Q: What does rev-vdW-DF2//r²SCAN+rVV10 give for the reaction O-H* + RuO4 → O-RuO3(OH)* at a full inhibitor layer of 1,2,4-triazole (bound by triazole + OH* → C2H2N3* + H2O; 3.4 per nm²) on amorphous SiO2 with 4.1 OH/nm² (1.45 nm² cell) (remark: not checked against measurements; an unconfirmed saddle; one patch of a glass that a learned potential made; the slab has a lower form)?
A: The apparent barrier (transition state vs. separated reactants) is 1.22 eV, the activation barrier from the adsorbed state is 1.60 eV and the ΔE‡ shift of the TS level by the inhibitor (inhibited − uninhibited, best site on each) is 0.51 eV.

Task: estimate the optB88-vdW//r²SCAN+rVV10 result for the reaction MoOF4 → MoF4* + O* at a full inhibitor layer of acetic acid (bound by AcOH → C2H3O2* + ½ H2; 7.4 per nm²), less one molecule per cell, on clean (110) facet of W (1.48 nm² cell) (remark: not checked against measurements; the inhibitors move aside, over an unknown barrier).
Answer: apparent barrier (transition state vs. separated reactants) -1.22 eV, activation barrier from the adsorbed state 0.02 eV, ΔE‡ shift of the TS level by the inhibitor (inhibited − uninhibited, best site on each) 2.41 eV and ΔE_rxn (separated reactants → adsorbed products) -1.59 eV

Q: What does rev-vdW-DF2//r²SCAN+rVV10 give for the reaction HfCl4 → HfCl3* + Cl* at a full inhibitor layer of pyridine (bound by pyridine → pyridine*; 2.5 per nm²) on bare Ru(0001) (1.57 nm² cell) (remark: not checked against measurements; the inhibitors move aside, over an unknown barrier)?
A: The apparent barrier (transition state vs. separated reactants) is -0.72 eV, the activation barrier from the adsorbed state is 0.24 eV, the ΔE‡ shift of the TS level by the inhibitor (inhibited − uninhibited, best site on each) is 1.60 eV and the ΔE_rxn (separated reactants → adsorbed products) is -1.68 eV.

Task: estimate the ωB97M-V//r²SCAN+rVV10 result for the reaction N-H* + Hf(NMe2)4 → N-Hf(NMe2)3* + HNMe2 (Hf(NMe2)4 = tetrakis(dimethylamido)hafnium) at a full inhibitor layer of pivalic acid (bound by tBuCOOH + NH2* → C5H9O2* + NH3; 3.4 per nm²) on a-Si3N4 surface bearing 4.3 NH2 groups and 4.3 NH groups per nm² (1.16 nm² cell) (remark: not checked against measurements; from a constrained structure, not a true saddle; its edge-sharing tetrahedra may be unusually reactive; one patch of a glass that a learned potential made; the slab has a lower form).
Answer: apparent barrier (transition state vs. separated reactants) 8.22 eV, activation barrier from the adsorbed state 8.98 eV and ΔE‡ shift of the TS level by the inhibitor (inhibited − uninhibited, best site on each) 9.21 eV